First-principles data

We ran r²SCAN+rVV10 on a gain peak (mostly the Mo-N stretch of N bonded to C and Mo) in the infrared difference spectrum (after less before, reacting groups only, field normal to the surface, 20 cm-1 line width) of the step O-H* + Mo(NtBu)2(NMe2)2 → O-Mo(NtBu)2(NMe2)* + HNMe2 on α-cristobalite SiO2(101) surface with 4.9 single silanol groups per nm² (1.6 nm² surface cell) (remark: such values missed their lab check in r2SCAN+rVV10; the product may have lower forms) and found that its harmonic wavenumber is 1118 cm-1.